DFT results

Calculations on Ta<sub>2</sub>NbW in P4/mmm with r²SCAN yield a magnitude of C<sub>Q</sub>(Nb) of 2.15 MHz, a highest Nb NQR frequency of 0.358 MHz, a V<sub>zz</sub> at the W nucleus of 1.32 ×10²¹ V/m² and an electric field gradient asymmetry η at the tungsten nucleus of 0.00.
Calculations on CuInHfS3 in P21/m with r²SCAN yield a magnitude of C<sub>Q</sub>(In) of 44.9 MHz, a highest In NQR frequency of 6.91 MHz, a V<sub>zz</sub> at the Hf nucleus of -6.48 ×10²¹ V/m², an electric field gradient asymmetry η at the hafnium nucleus of 0.65, a magnitude of C<sub>Q</sub>(Hf) of 528 MHz and a highest Hf NQR frequency of 108 MHz.